Computed values

tetragonal GeS2 (I-42d), Ge-site Mn (Mn_Ge), sublattice concentration 1/10; LDA; total magnetization of the cell: 3 μB; maximum atom-resolved spin moment: 2.662 μB